Calculated properties

crystal; symmetry; case; method; result
PtTa8; I4/mmm; -; HSE12s; near-Fermi-level density of states (DOS, window half-width ≈ 0.2 eV) 0.590 states/eV per atom
Cu3Ni4 (100) surface; I4/mmm; 6.2 Å slab; PBEsol; "near-Fermi-level density of states (DOS, window half-width ≈ 0.2 eV) 1.279 states/eV per atom; spin polarization P close to the Fermi level -68.31 %; largest local magnetic moment (spin contribution) 0.661 μ_B"
GaNi2Y2 (100) surface; Immm; 6.2 Å slab; r2SCAN; near-Fermi-level density of states (DOS, window half-width ≈ 0.2 eV) 0.786 states/eV per atom
W2TaS3Se3; Cm; -; r2SCAN; near-Fermi-level density of states (DOS, window half-width ≈ 0.2 eV) 0.303 states/eV per atom